First-principles data

bare (10-10) surface of GaN, ordered monolayer of the carboxylic acid C12H24O2 (R-COOH → RCOO* + H*, R = undecyl, H* on a surface anion), packing density 4.06 molecules/nm², 2 per supercell
functional: r2SCAN+rVV10 on rev-vdW-DF2 geometries
remark: not checked against measurements
average reaction energy per adsorbate (uncoated surface and gas as reference, negative = favourable): -4.15 eV

hydroxylated α-quartz SiO$_{2}$(0001) with 9.7 geminal silanols per nm², etch step (*O)SiF3 + HF(g) + iPrOH(g) → *OH + CH3(CH(CH3)(OH))(g) + SiF4(g) (HF breaking the last Si-O back bond, with iPrOH as the proton's relay; once the site has reacted with 1 HF), cell area 1.44 nm²
functional: transition-state theory on ωB97M-V//r2SCAN+rVV10 with a CCSD(T) cluster correction
remark: r2SCAN+rVV10 missed its lab check on barriers
log10 of the rate constant (s⁻¹) from the adsorbed state at 25 °C: -10.1
log10 of the rate constant (s⁻¹) from the adsorbed state at 250 °C: -1.2
log10 of the rate constant (s⁻¹) from the adsorbed state at 600 °C: 3.6

the intermediate in the aqueous oxidation of the Si-Si bond of Si(OH)-Si at a corner of a ten-atom cage cut from silicon and capped with H, as on a (111) face (a cluster model of silicon) by peracetic acid with HF, 3 further explicit waters, etchant at 1 mol/L, its parts already together, multistep oxidation; at this point: adduct
functional: B3LYP-D4/C-PCM
Si-Si bond distance (bond to the leaving group): 2.465 Å

polar tetragonal (P4mm) PbZr$_{0.5}$Ti$_{0.5}$O$_{3}$(001) slab between the (001) faces of two short-circuited gold electrodes, 17 cation planes thick, ending in (Zr,Ti)O2, ordered alloy, fcc Au strained to fit the film, abrupt single-domain model, planes counted from the interface that the polarization points away from
functional: r2SCAN+rVV10
remark: not checked against measurements
electronic density of states D(E$_{F}$) in cation layer 1: 0.012 per eV per cation
electronic density of states D(E$_{F}$) in cation layer 2: 0.0060 per eV per cation
electronic density of states D(E$_{F}$) in cation layer 3: 0.00099 per eV per cation
electronic density of states D(E$_{F}$) in cation layer 4: 0.00010 per eV per cation
electronic density of states D(E$_{F}$) in cation layer 5: 2.3e-05 per eV per cation
electronic density of states D(E$_{F}$) in cation layer 6: 2.1e-06 per eV per cation

elementary step H$_{2}$O(ads) → OH(ads) + H(ads) on Mo(110) at a toluene precoverage of 1.1 nm⁻², A = 1.75 nm²
functional: RPBE//rev-vdW-DF2
remark: any barrier to entering the layer is left out
transition-state energy relative to the gas-phase reactant: 0.36 eV

the gas-phase reaction WCl5 + SiH3OH → W(OSiH3)Cl4 + HCl, second reactant: a molecular model of a lone silanol, in its smallest model; surface modeled: silica
functional: transition-state theory with Eckart tunneling on ωB97M-V//ωB97X-D3(BJ)
remark: not checked against measurements; strong spin-orbit coupling is left out
log₁₀ of the rate coefficient in cm³ molecule⁻¹ s⁻¹ at 100 °C in the high-pressure limit: -14.2
log₁₀ of the rate coefficient in cm³ molecule⁻¹ s⁻¹ at 200 °C in the high-pressure limit: -14.3
log₁₀ of the rate coefficient in cm³ molecule⁻¹ s⁻¹ at 300 °C in the high-pressure limit: -14.3
log₁₀ of the rate coefficient in cm³ molecule⁻¹ s⁻¹ at 400 °C in the high-pressure limit: -14.2

bare Cu(111) surface, As atom (bonded to 2 H and C, and to Cu of the surface) of intact adsorbed AsH2(tBu), surface coverage 1.14 nm⁻²
functional: RPBE ΔSCF on r2SCAN+rVV10 geometries
remark: not checked against measurements
core-level As 3d5/2 binding-energy shift (relative to As bonded to 2 H and C in gaseous AsH2(tBu), after adding the adsorbate-free surface's work function): -0.84 eV

hydroxylated α-Al$_{2}$O$_{3}$(0001), with 15.3 bridging OH per nm², reaction O-SiH2(NHtBu)* + H2O → O-SiH2(OH)* + tBuNH2 (co-reactant's ligand exchange; following O-H* + SiH2(NHtBu)2 → O-SiH2(NHtBu)* + tBuNH2; the grafted Si is bonded to one O of the surface), simulation cell of area 1.37 nm²
functional: transition-state theory on rev-vdW-DF2//r2SCAN+rVV10
remark: r2SCAN+rVV10 missed its lab check on barriers
log10 of the rate constant (s⁻¹) for reaction from the adsorbed state at 300 °C: 3.3
log10 of the rate constant (s⁻¹) for reaction from the adsorbed state at 400 °C: 4.5